First-principles data

r2SCAN+rVV10 run on w-AlN with 25% of the cation sites occupied by Mg and 25% by Hf (dopants filling adjacent c-planes in sequence), supercell of Al₂₄Mg₁₂Hf₁₂N₄₈, σ_ij = 0 for all components finished: mean Z* of N normal to the c axis = -2.67 e, average Born effective charge of N along the c axis = -2.77 e